First-principles data

We ran ωB97M-V/SMD//B3LYP-D4 on the second intermediate in Si–O bond cleavage of SiF3-OSiH3 (SiO2 cluster model) by H3PO4 in water (4 further explicit waters, etchant at 1 mol/L, associative path; at this point: adduct) and found that its Wiberg bond order (WBO) of the silicon–oxygen bond to the leaving group is 0.55, its IAO charge on the central Si atom is 1.95 e and its IAO atomic charge on the departing O atom is -1.00 e.
We ran ωB97M-V/SMD//B3LYP-D4 on the first transition state in the aqueous cleavage of the Si-O bond of Si(OSiH3)(OH)2-OSiH3 (a cluster model of SiO2) by water (2 further explicit waters, in pure water, associative path; at this point: Si-O forms) and found that its Wiberg bond order (WBO) of the silicon–oxygen bond to the leaving group is 0.70, its IAO charge on the central Si atom is 1.90 e, its IAO atomic charge on the departing O atom is -1.01 e and its Si-O WBO (bond being formed) is 0.23.
We ran ωB97M-V/SMD//B3LYP-D4 on the first intermediate in the aqueous cleavage of the Si-O bond of Si(C6H5)(OH)2-OSiH3 (a cluster model of a low-k film or a silane's monolayer) by water (3 further explicit waters, in pure water, associative path; at this point: adduct) and found that its Wiberg bond order (WBO) of the silicon–oxygen bond to the leaving group is 0.60, its IAO charge on the central Si atom is 1.78 e and its IAO atomic charge on the departing O atom is -1.03 e.
We ran ωB97M-V/SMD//B3LYP-D4 on the third transition state in the aqueous cleavage of the Si-O bond of Si(CH3)(OH)2-OSiH3 (a cluster model of a low-k organosilicate) by H2O2 (keeping its O-O bond) (3 further explicit waters, etchant at 1 mol/L, associative path; at this point: Si-O breaks) and found that its Wiberg bond order (WBO) of the silicon–oxygen bond to the leaving group is 0.17, its IAO charge on the central Si atom is 1.80 e and its IAO atomic charge on the departing O atom is -0.88 e.
When the first saddle point along the reaction coordinate for Si–O cleavage by HF2⁻ in water (SiO2 modeled as a SiF3-OSi(OH)3 cluster) (6 further explicit waters, etchant at 1 mol/L, associative path; at this point: Si-F forms) is calculated with ωB97M-V/SMD//B3LYP-D4, the Wiberg bond order (WBO) of the silicon–oxygen bond to the leaving group is 0.77, the IAO charge on the central Si atom is 2.09 e, the IAO atomic charge on the departing O atom is -1.02 e and the Si-F WBO (bond being formed) is 0.18.
We ran ωB97M-V/SMD//B3LYP-D4 on the second transition state in the aqueous cleavage of the Si-O bond of SiF3-OZr(OH)3 (a cluster model of a silicate of Zr) by acid hydrolysis with H3O⁺ (3 further explicit waters, etchant at 1 mol/L, associative path; at this point: H transfer) and found that its Wiberg bond order (WBO) of the silicon–oxygen bond to the leaving group is 0.69, its IAO charge on the central Si atom is 1.99 e and its IAO atomic charge on the departing O atom is -0.94 e.
We ran ωB97M-V/SMD//B3LYP-D4 on the reaction intermediate for Si–O bond cleavage by F⁻ in Si(OSiH3)(OH)2-OSiH3 (SiO2 cluster model) in aqueous solution (4 further explicit waters, etchant at 1 mol/L, associative path; at this point: adduct) and found that its Wiberg bond order (WBO) of the silicon–oxygen bond to the leaving group is 0.54, its IAO charge on the central Si atom is 1.89 e, its IAO atomic charge on the departing O atom is -1.02 e and its Wiberg bond index (WBI) for the new Si-F bond is 0.45.
We ran ωB97M-V/SMD//B3LYP-D4 on the third transition state in the aqueous cleavage of the Si-O bond of Si(OH)3-OB(OH)3⁻ (a cluster model of borosilicate glass) by H2F3⁻ (3 further explicit waters, etchant at 1 mol/L, associative path; at this point: Si-O breaks) (remark: continuum solvation is poor at so high a charge) and found that its Wiberg bond order (WBO) of the silicon–oxygen bond to the leaving group is 0.22, its IAO charge on the central Si atom is 1.94 e and its IAO atomic charge on the departing O atom is -0.75 e.
When the first saddle point on the reaction path for Si–O bond rupture by H3PO4 in water-solvated Si(OSiH3)(OH)2-OSiH3 (cluster model for SiO2) (no further explicit waters, etchant at 1 mol/L, associative path; at this point: Si-O forms and H transfer) is calculated with ωB97M-V/SMD//B3LYP-D4, the Wiberg bond order (WBO) of the silicon–oxygen bond to the leaving group is 0.52, the IAO charge on the central Si atom is 1.88 e, the IAO atomic charge on the departing O atom is -0.86 e and the Si-O WBO (bond being formed) is 0.46.
When Si(OH)3-OSi(OH)2F + HF + H3O⁺ in water, first intermediate of Si-O bond cleavage (cluster model of SiO2) (3 further explicit waters, etchant at 1 mol/L, its parts already together, associative path; at this point: adduct) is calculated with ωB97M-V/SMD//B3LYP-D4, the Wiberg bond order (WBO) of the silicon–oxygen bond to the leaving group is 0.66, the IAO charge on the central Si atom is 1.95 e, the IAO atomic charge on the departing O atom is -1.02 e and the Wiberg bond index (WBI) for the new Si-F bond is 0.51.
We ran ωB97M-V/SMD//B3LYP-D4 on Si(OSiH3)(OH)F-OSiH3 + H3PO4 + H3O⁺ in water, first intermediate of Si-O bond cleavage (cluster model of SiO2) (3 further explicit waters, etchant at 1 mol/L, its parts already together, associative path; at this point: adduct) and found that its Wiberg bond order (WBO) of the silicon–oxygen bond to the leaving group is 0.70, its IAO charge on the central Si atom is 1.92 e and its IAO atomic charge on the departing O atom is -1.02 e.
We ran ωB97M-V/SMD//B3LYP-D4 on the intermediate in the aqueous cleavage of the Si-O bond of Si(GeH3)3-OH (a cluster model of SiGe) by HF with H3O⁺ (3 further explicit waters, etchant at 1 mol/L, its parts already together, associative path; at this point: adduct) and found that its Wiberg bond order (WBO) of the silicon–oxygen bond to the leaving group is 0.29, its IAO charge on the central Si atom is 0.61 e, its IAO atomic charge on the departing O atom is -0.74 e and its Wiberg bond index (WBI) for the new Si-F bond is 0.40.
When the second intermediate (Int2) for OH⁻ attack on SiF3-OSiH3 (a cluster representing SiO2) leading to Si–O bond rupture in water (2 further explicit waters, etchant at 1 mol/L, associative path; at this point: adduct) is calculated with ωB97M-V/SMD//B3LYP-D4, the Wiberg bond order (WBO) of the silicon–oxygen bond to the leaving group is 0.60, the IAO charge on the central Si atom is 1.94 e and the IAO atomic charge on the departing O atom is -1.04 e.
When the second intermediate in the aqueous cleavage of the Si-O bond of Si(CH3)2F-OSiH3 (a cluster model of a low-k organosilicate) by water (3 further explicit waters, in pure water, associative path; at this point: adduct) is calculated with ωB97M-V/SMD//B3LYP-D4, the Wiberg bond order (WBO) of the silicon–oxygen bond to the leaving group is 0.41, the IAO charge on the central Si atom is 1.71 e and the IAO atomic charge on the departing O atom is -0.98 e.
When the intermediate in the aqueous cleavage of the Si-O bond of Si(OH)3-OB(OH)2 (a cluster model of borosilicate glass) by H2F3⁻ (3 further explicit waters, etchant at 1 mol/L, associative path; at this point: adduct) is calculated with ωB97M-V/SMD//B3LYP-D4, the Wiberg bond order (WBO) of the silicon–oxygen bond to the leaving group is 0.53, the IAO charge on the central Si atom is 1.92 e, the IAO atomic charge on the departing O atom is -0.88 e and the Wiberg bond index (WBI) for the new Si-F bond is 0.48.
When the second transition state in the aqueous cleavage of the Si-O bond of Si(OH)2-O in the ring Si(OH)2O(SiH2O)3 (a cluster model of SiO2) by two HF (3 further explicit waters, etchant at 1 mol/L, its parts already together, associative path; at this point: H transfer) is calculated with ωB97M-V/SMD//B3LYP-D4, the Wiberg bond order (WBO) of the silicon–oxygen bond to the leaving group is 0.69, the IAO charge on the central Si atom is 1.92 e and the IAO atomic charge on the departing O atom is -1.02 e.
We ran ωB97M-V/SMD//B3LYP-D4 on the second transition state in the aqueous cleavage of the Si-O bond of SiF-O at a bridgehead of the cage Si(OSiH2O)3SiH (a cluster model of SiO2) by HF2⁻ (3 further explicit waters, etchant at 1 mol/L, associative path; at this point: Si-O breaks and H transfer) and found that its Wiberg bond order (WBO) of the silicon–oxygen bond to the leaving group is 0.23, its IAO charge on the central Si atom is 2.01 e and its IAO atomic charge on the departing O atom is -0.89 e.
We ran ωB97M-V/SMD//B3LYP-D4 on the second saddle point along the reaction coordinate for Si–O cleavage by HF2⁻ in water (SiO2 modeled as a SiF3-OSiF3 cluster) (3 further explicit waters, etchant at 1 mol/L, associative path; at this point: Si-F forms and H transfer) and found that its Wiberg bond order (WBO) of the silicon–oxygen bond to the leaving group is 0.60, its IAO charge on the central Si atom is 2.05 e, its IAO atomic charge on the departing O atom is -1.02 e and its Si-F WBO (bond being formed) is 0.07.
We ran ωB97M-V/SMD//B3LYP-D4 on the second intermediate in the aqueous cleavage of the Si-O bond of SiF3-OAl(OH)2(H2O) (a cluster model of a silicate of Al) by water (helped by H3PO4) (3 further explicit waters, etchant at 1 mol/L, associative path; at this point: adduct) and found that its Wiberg bond order (WBO) of the silicon–oxygen bond to the leaving group is 0.48, its IAO charge on the central Si atom is 1.95 e and its IAO atomic charge on the departing O atom is -0.86 e.
We ran ωB97M-V/SMD//B3LYP-D4 on the second transition state in the aqueous cleavage of the Si-O bond of Si(OH)3-OSi(CH3)3 (a cluster model of a silylated oxide or low-k film) by F⁻ (3 further explicit waters, etchant at 1 mol/L, associative path; at this point: Si-O breaks) and found that its Wiberg bond order (WBO) of the silicon–oxygen bond to the leaving group is 0.15, its IAO charge on the central Si atom is 1.96 e and its IAO atomic charge on the departing O atom is -1.03 e.
When the second transition state in the aqueous cleavage of the Si-O bond of Si(C6H5)(OH)2-OSiH3 (a cluster model of a low-k film or a silane's monolayer) by OH⁻ (3 further explicit waters, etchant at 1 mol/L, associative path; at this point: Si-O breaks) is calculated with ωB97M-V/SMD//B3LYP-D4, the Wiberg bond order (WBO) of the silicon–oxygen bond to the leaving group is 0.22, the IAO charge on the central Si atom is 1.78 e and the IAO atomic charge on the departing O atom is -1.05 e.
When the second transition state in the aqueous cleavage of the Si-O bond of Si(OH)3-OB(OH)3⁻ (a cluster model of borosilicate glass) by water (helped by NH3) (3 further explicit waters, etchant at 1 mol/L, associative path; at this point: H transfer) is calculated with ωB97M-V/SMD//B3LYP-D4, the Wiberg bond order (WBO) of the silicon–oxygen bond to the leaving group is 0.49, the IAO charge on the central Si atom is 1.85 e and the IAO atomic charge on the departing O atom is -0.80 e.
We ran ωB97M-V/SMD//B3LYP-D4 on the second transition state for hydrolysis of the Si–O bond in the SiO2 cluster model Si(OSiH3)(OH)2-OSiH3 in water (4 further explicit waters, in pure water, associative path; at this point: 2 H transfers) and found that its Wiberg bond order (WBO) of the silicon–oxygen bond to the leaving group is 0.55, its IAO charge on the central Si atom is 1.86 e and its IAO atomic charge on the departing O atom is -1.03 e.
We ran ωB97M-V/SMD//B3LYP-D4 on the first intermediate in the aqueous cleavage of the Si-O bond of Si(NH2)2(OH)-OSiH3 (a cluster model of silicon oxynitride) by two HF (3 further explicit waters, etchant at 1 mol/L, its parts already together, associative path; at this point: adduct) and found that its Wiberg bond order (WBO) of the silicon–oxygen bond to the leaving group is 0.67, its IAO charge on the central Si atom is 1.86 e, its IAO atomic charge on the departing O atom is -1.03 e and its Wiberg bond index (WBI) for the new Si-F bond is 0.49.
We ran ωB97M-V/SMD//B3LYP-D4 on the first intermediate (IM1) of the aqueous SiF3-OSi(OH)3 + H3PO4 reaction (Si–O cleavage, SiO2 cluster model) (no further explicit waters, etchant at 1 mol/L, associative path; at this point: adduct) and found that its Wiberg bond order (WBO) of the silicon–oxygen bond to the leaving group is 0.69, its IAO charge on the central Si atom is 2.04 e and its IAO atomic charge on the departing O atom is -1.02 e.
When the first transition state in the aqueous cleavage of the Si-O bond of Si(CH2OH)(OH)2-OSiH3 (a cluster model of a low-k film or a silane's monolayer) by water (3 further explicit waters, in pure water, associative path; at this point: Si-O forms and 2 H transfers) is calculated with ωB97M-V/SMD//B3LYP-D4, the Wiberg bond order (WBO) of the silicon–oxygen bond to the leaving group is 0.52, the IAO charge on the central Si atom is 1.75 e, the IAO atomic charge on the departing O atom is -1.03 e and the Si-O WBO (bond being formed) is 0.51.
We ran ωB97M-V/SMD//B3LYP-D4 on the first transition state in the aqueous cleavage of the Si-O bond of Si(OSiH3)(OH)2-OSiH3 (a cluster model of SiO2) by F⁻ (no further explicit waters, etchant at 1 mol/L, associative path; at this point: Si-F forms) and found that its Wiberg bond order (WBO) of the silicon–oxygen bond to the leaving group is 0.70, its IAO charge on the central Si atom is 1.92 e, its IAO atomic charge on the departing O atom is -1.02 e and its Si-F WBO (bond being formed) is 0.15.
When the third transition state in the aqueous cleavage of the Si-O bond of SiF3-OHf(OH)3 (a cluster model of a silicate of Hf) by H3PO4 (3 further explicit waters, etchant at 1 mol/L, associative path; at this point: Si-O breaks) is calculated with ωB97M-V/SMD//B3LYP-D4, the Wiberg bond order (WBO) of the silicon–oxygen bond to the leaving group is 0.12, the IAO charge on the central Si atom is 2.10 e and the IAO atomic charge on the departing O atom is -0.81 e.
When the second transition state in the aqueous cleavage of the Si-O bond of Si(OH)3-OAl(OH)2(H2O) (a cluster model of a silicate of Al) by HF with H3O⁺ (3 further explicit waters, etchant at 1 mol/L, its parts already together, associative path; at this point: 2 H transfers) is calculated with ωB97M-V/SMD//B3LYP-D4, the Wiberg bond order (WBO) of the silicon–oxygen bond to the leaving group is 0.58, the IAO charge on the central Si atom is 1.91 e and the IAO atomic charge on the departing O atom is -1.00 e.
When the second transition state in the aqueous cleavage of the Si-O bond of Si-OH at a corner of the cage Si4O6, whose other corners bear H (a cluster model of SiO2) by F⁻ (3 further explicit waters, etchant at 1 mol/L, associative path; at this point: Si-O breaks and H transfer) is calculated with ωB97M-V/SMD//B3LYP-D4, the Wiberg bond order (WBO) of the silicon–oxygen bond to the leaving group is 0.07, the IAO charge on the central Si atom is 1.99 e and the IAO atomic charge on the departing O atom is -0.84 e.
We ran ωB97M-V/SMD//B3LYP-D4 on the third transition state in the aqueous cleavage of the Si-O bond of SiF3-OSn(OH)3 (a cluster model of a silicate of Sn) by HF with H3O⁺ (3 further explicit waters, etchant at 1 mol/L, its parts already together, associative path; at this point: Si-O forms) and found that its Wiberg bond order (WBO) of the silicon–oxygen bond to the leaving group is 0.57, its IAO charge on the central Si atom is 2.06 e, its IAO atomic charge on the departing O atom is -0.82 e and its Si-O WBO (bond being formed) is 0.03.
When the second intermediate in the aqueous cleavage of the Si-O bond of Si(OH)3-OB(OH)3⁻ (a cluster model of borosilicate glass) by H3PO4 with H3O⁺ (3 further explicit waters, etchant at 1 mol/L, its parts already together, associative path; at this point: adduct) is calculated with ωB97M-V/SMD//B3LYP-D4, the Wiberg bond order (WBO) of the silicon–oxygen bond to the leaving group is 0.36, the IAO charge on the central Si atom is 1.89 e and the IAO atomic charge on the departing O atom is -0.71 e.